{"formula": "CuRhTe4", "sg": "P2/m", "xc": "r²SCAN+rVV10", "states at the Fermi level per eV per atom of its element (Cu 3d)": 0.14, "states at the Fermi level per eV per atom of its element (Rh 4d)": 0.29, "states at the Fermi level per eV per atom of its element (Te 5s)": 0.018, "states at the Fermi level per eV per atom of its element (Te 5p)": 0.35}
{"formula": "Sc4Zr2S9", "sg": "P-3c1", "xc": "DFT (r2SCAN)", "volume [Å³/atom]": 21.3}
{"formula": "BaSr2CaPt", "sg": "P4/mmm", "xc": "DFT (r2SCAN)", "states at the Fermi level per eV per atom of its element (Ba 5d)": 1.12, "states at the Fermi level per eV per atom of its element (Sr 4d)": 0.51, "states at the Fermi level per eV per atom of its element (Ca 3d)": 0.32, "states at the Fermi level per eV per atom of its element (Pt 5d)": 0.081}
{"formula": "LaMnAs2", "sg": "I4/mmm", "xc": "DFT (r2SCAN)", "mean Bader basin volume (La) [Å³]": 22.1, "mean Bader basin volume (Mn) [Å³]": 13.9, "mean Bader basin volume (As) [Å³]": 26.6}
{"formula": "Cs2PuCl5", "sg": "Pnma", "xc": "r²SCAN+U", "other spins edge below the valence band top [eV]": 1.80, "other spins edge above the conduction band bottom [eV]": 1.62}
{"formula": "Cs2SiTe4", "sg": "C2/m", "xc": "r²SCAN+rVV10", "elastic constant (C46) [GPa]": -1.5}
{"formula": "La2RhPd3Ga4", "sg": "P-4m2", "xc": "DFT (r2SCAN)", "resistivity times mean free path along worst axis [×10⁻¹⁶ Ω m²]": 33.3}
{"formula": "Ni4Pd3Pt2", "sg": "C2/m", "xc": "DFT (r2SCAN)", "bulk modulus [GPa]": 194}